Computed values

With r²SCAN, we obtain for the (10-17) surface of Hf4TiN5 (R-3m) a WF of 2.80 eV.
Calculations on the (3 2 1) surface of ordered Ti3In0.5Ga0.5 (Pm-3, no. 200) with PBEsol yield a WF of 3.70 eV.
With r²SCAN, we obtain for the (0001) surface of Zr3Nb2Ga3C (P63/mcm) a WF of 3.59 eV.
With r²SCAN, we obtain for the (1 1 0) surface of Sc2Fe2RuAl (Cmcm, no. 63) a WF of 3.56 eV.
With r2SCAN+rVV10, we obtain for the (0001) surface of K2La2Se3 (R-3m, no. 166) a WF of 2.78 eV.
With r²SCAN, we obtain for the (001) surface of Rh2ZnTe (I4/mmm) a WF of 4.35 eV.
Calculations on the (10-17) surface of BaYS2 (R-3m, no. 166) with r²SCAN yield a WF of 1.93 eV.
Calculations on the (1 0 2) surface of MgHf2N3 (Pnma, no. 62) with r²SCAN yield a WF of 2.15 eV.
With r²SCAN, we obtain for the (0001) surface of Ni10Cu8O (P-3m1, no. 164) a WF of 5.80 eV.
With r²SCAN, we obtain for the (0001) surface of Ta9Pt2C8 (R-3m) a WF of 4.33 eV.
With r²SCAN, we obtain for the (131) surface of Sc5In7Sn8 (P4/m) a WF of 4.01 eV.
Calculations on the (1 1 2) surface of Rh2TaIn (I4/mmm, no. 139) with r²SCAN yield a WF of 4.41 eV.